Calculated properties

Task: estimate the r2SCAN+D3(BJ) result for rhombohedral InAg2NaCl6 (R3).
Answer: lowest optical phonon at the zone centre (negative if imaginary) 39.44 cm⁻¹, mean electronic relative permittivity 3.396 and long-wavelength refractive index (mean over directions) 1.843

Task: estimate the MACE-MPA-0 (machine-learned potential) result for rhombohedral AlSr5 (R32).
Answer: lowest optical phonon at the zone centre (negative if imaginary) -27.01 cm⁻¹